Computed values

HSE12s run on tetragonal CaLu₂AlO in P4/mmm finished: bulk modulus B = 76 GPa
PET-MAD-S 1.6 (machine-learned potential) run on monoclinic PbSn₄S₅ in C2/m finished: bulk modulus B = 55 GPa
PBEsol run on tetragonal V₂MoAl in P4₂/mmc finished: bulk modulus B = 195 GPa
HISS run on tetragonal TiCuAl₂ in P4/mmm finished: bulk modulus B = 126 GPa